Crystal & Symmetry & Case & Method & Remark & Result \\
\hline
Ca$_{3}$Pb & #221 & -1% (110) biaxial strain & PBEsol & - & strain energy per atom 1.587 meV atom⁻¹; mean in-plane stress (negative in compression) -0.764 GPa \\
cubic perovskite CsCdF3 & Pm-3m & +2% biaxial strain in the (001) plane, other dimensions held & PBEsol & - & strain energy per atom 5.170 meV atom⁻¹; mean in-plane stress (negative in compression) 2.645 GPa \\
cristobalite-like BPO$_{4}$ & - & -1% (001) biaxial strain & PET-OMat-S (machine-learned potential) & - & strain energy per atom 0.635 meV atom⁻¹; mean in-plane stress (negative in compression) -0.928 GPa \\
Ge3Si5 & P3m1 & -2% biaxial strain in the (0001) plane & PBE+rVV10L & - & strain energy per atom 11.37 meV atom⁻¹; mean in-plane stress (negative in compression) -4.315 GPa \\
V$_{3}$Mn$_{3}$Sn$_{2}$ & #38 & +1.6% (001) biaxial strain & SevenNet-l3i5 (machine-learned potential) & - & strain energy per atom 4.210 meV atom⁻¹; mean in-plane stress (negative in compression) 2.891 GPa \\
chalcopyrite AgGaSe$_{2}$ & - & (001) biaxial strain, ε$_{∥}$ = -3.6%, ε$_{⊥}$ = 0 & PBEsol & - & strain energy per atom 28.85 meV atom⁻¹; mean in-plane stress (negative in compression) -5.755 GPa \\
VCrCl6 & - & sheet, -1% uniaxial strain in its plane, at right angles to a shortest lattice vector & PBE & doubtful: the cells may differ in a second way, such as a distortion that only some of them made, so their differences needn't come from the stated change & strain energy per atom -3.952 meV atom⁻¹; 2D uniaxial stress σ (positive in tension) -0.212 N/m \\
NaCl-type CsI & - & -1.5% (001) biaxial strain & PBE+D3(BJ) & - & strain energy per atom 2.439 meV atom⁻¹; mean in-plane stress (negative in compression) -0.476 GPa \\
rutile SnO$_{2}$ & - & under uniaxial strain of -1.5% in the [001] direction & MACE-MPA-0 (machine-learned potential) & - & strain energy per atom 2.368 meV atom⁻¹; stress along the uniaxial loading direction (positive for tension) -4.054 GPa \\
TiSi$_{2}$O$_{6}$ & #21 & (001) biaxial strain, ε$_{∥}$ = +3%, ε$_{⊥}$ = 0 & PBE & - & strain energy per atom 19.12 meV atom⁻¹; mean in-plane stress (negative in compression) 6.374 GPa \\
Cs$_{2}$CuInBr$_{6}$ & #139 & +0.75% (110) biaxial strain & PBE & - & strain energy per atom 0.262 meV atom⁻¹; mean in-plane stress (negative in compression) 0.205 GPa \\
kesterite-type Cu$_{2}$ZnGeTe$_{4}$ & - & +0.8% (001) biaxial strain & r²SCAN & - & strain energy per atom 0.733 meV atom⁻¹; mean in-plane stress (negative in compression) 0.541 GPa \\
WTaTe$_{4}$ & - & 2D sheet, in-plane ε$_{xx}$ = ε$_{yy}$ = -1.5% & MACE-MPA-0 (machine-learned potential) & - & strain energy per atom 5.084 meV atom⁻¹; average in-plane stress (tensile positive) -1.466 N/m \\
Ba$_{3}$ZrHf$_{2}$O$_{9}$ & #123 & under uniaxial strain of +1.5% in the [001] direction & LDA & - & strain energy per atom 2.972 meV atom⁻¹; stress along the uniaxial loading direction (positive for tension) 4.676 GPa \\
BaSrO$_{2}$ & #166 & -3% (0001) biaxial strain & rigid-ion Morse (force field) & - & strain energy per atom 10.35 meV atom⁻¹; mean in-plane stress (negative in compression) -3.040 GPa \\
TiPtSTe$_{3}$ & - & 2D sheet, in-plane ε$_{xx}$ = ε$_{yy}$ = +0.75% & PET-OMat-S (machine-learned potential) & - & strain energy per atom 0.814 meV atom⁻¹; average in-plane stress (tensile positive) 0.438 N/m \\